Sc4Ni3 in C2/m was studied in DFT (r2SCAN), where its volume-normalized absorption cross section of a small nanosphere in water (400–700 nm) equals 17 μm²/μm³ and its volume-normalized absorption cross section of a small nanosphere in water (700–1350 nm) equals 6.8 μm²/μm³. MoZn6 in Fm-3m was studied in DFT (r2SCAN), where its volume-normalized absorption cross section of a small nanosphere in water (400–700 nm) equals 8.0 μm²/μm³ and its volume-normalized absorption cross section of a small nanosphere in water (700–1350 nm) equals 4.2 μm²/μm³. Within DFT (r2SCAN), Ba2Ga5Al3 in P-4m2 is found to have a volume-normalized absorption cross section of a small nanosphere in water (400–700 nm) of 10 μm²/μm³ and a volume-normalized absorption cross section of a small nanosphere in water (700–1350 nm) of 4.7 μm²/μm³. Within DFT (r2SCAN), Pd3Zn2 in P4/mmm is found to have a volume-normalized absorption cross section of a small nanosphere in water (400–700 nm) of 22 μm²/μm³ and a volume-normalized absorption cross section of a small nanosphere in water (700–1350 nm) of 4.8 μm²/μm³. SrPtAl4 in Cmcm was studied in DFT (r2SCAN), where its volume-normalized absorption cross section of a small nanosphere in water (400–700 nm) equals 17 μm²/μm³ and its volume-normalized absorption cross section of a small nanosphere in water (700–1350 nm) equals 4.3 μm²/μm³. Within DFT (r2SCAN), B2 VRu in Pm-3m is found to have a volume-normalized absorption cross section of a small nanosphere in water (400–700 nm) of 7.0 μm²/μm³ and a volume-normalized absorption cross section of a small nanosphere in water (700–1350 nm) of 4.3 μm²/μm³. MgSi in P-1 was studied in DFT (r2SCAN), where its volume-normalized absorption cross section of a small nanosphere in water (400–700 nm) equals 8.7 μm²/μm³ and its volume-normalized absorption cross section of a small nanosphere in water (700–1350 nm) equals 5.0 μm²/μm³. Mg4Ag2Au in R-3m was studied in DFT (r2SCAN), where its volume-normalized absorption cross section of a small nanosphere in water (400–700 nm) equals 14 μm²/μm³ and its volume-normalized absorption cross section of a small nanosphere in water (700–1350 nm) equals 2.8 μm²/μm³. PrCuSn2 in Cmcm was studied in DFT (r2SCAN), where its volume-normalized absorption cross section of a small nanosphere in water (400–700 nm) equals 15 μm²/μm³ and its volume-normalized absorption cross section of a small nanosphere in water (700–1350 nm) equals 4.3 μm²/μm³. Within r2SCAN+rVV10, SrPtBi in P-6m2 is found to have a volume-normalized absorption cross section of a small nanosphere in water (400–700 nm) of 15 μm²/μm³ and a volume-normalized absorption cross section of a small nanosphere in water (700–1350 nm) of 11 μm²/μm³. HfNb2Mo in P4/mmm was studied in DFT (r2SCAN), where its volume-normalized absorption cross section of a small nanosphere in water (400–700 nm) equals 12 μm²/μm³ and its volume-normalized absorption cross section of a small nanosphere in water (700–1350 nm) equals 4.4 μm²/μm³. Within DFT (r2SCAN), Y3PdAg2In3 in P-62m is found to have a volume-normalized absorption cross section of a small nanosphere in water (400–700 nm) of 17 μm²/μm³ and a volume-normalized absorption cross section of a small nanosphere in water (700–1350 nm) of 5.9 μm²/μm³. ScMg2Sn2 in Cmcm was studied in DFT (r2SCAN), where its volume-normalized absorption cross section of a small nanosphere in water (400–700 nm) equals 11 μm²/μm³ and its volume-normalized absorption cross section of a small nanosphere in water (700–1350 nm) equals 4.1 μm²/μm³. Y3Pd2Ag3 in P-62m was studied in DFT (r2SCAN), where its volume-normalized absorption cross section of a small nanosphere in water (400–700 nm) equals 26 μm²/μm³ and its volume-normalized absorption cross section of a small nanosphere in water (700–1350 nm) equals 6.5 μm²/μm³. Within DFT (r2SCAN), SrRh6GeSb3 in P-6m2 is found to have a volume-normalized absorption cross section of a small nanosphere in water (400–700 nm) of 14 μm²/μm³ and a volume-normalized absorption cross section of a small nanosphere in water (700–1350 nm) of 4.7 μm²/μm³. Within DFT (r2SCAN), LaNi5Ge3 in Cmcm is found to have a volume-normalized absorption cross section of a small nanosphere in water (400–700 nm) of 20 μm²/μm³ and a volume-normalized absorption cross section of a small nanosphere in water (700–1350 nm) of 5.3 μm²/μm³.